Simulation summary

Formula; Symmetry; Theory; Electron MFP at 300 K (r²SCAN, incl. SOC correction if any) [nm]; Phonon-limited electrical resistivity at 300 K (r2SCAN, including any spin-orbit correction) [uOhm cm]; r2SCAN resistivity of a square wire of width 8 nm at 300 K, including any spin-orbit correction [uOhm cm]; τ_Drude(300 K) [fs]; ρ_max/ρ_min over directions (r2SCAN, SOC-corrected where applicable); Minimum over directions of the phonon-limited resistivity ρ at 300 K (r2SCAN, with SOC correction if any) [uOhm cm]
Zr-Ga-Sn compound Zr₅GaSn₃; P6₃/mcm; the Boltzmann equation for a metal (on r2SCAN's electron-phonon coupling, with PBEsol's spin-orbit correction); 3.6; 68.90; 44.0; 9.6; 3.34; 36.73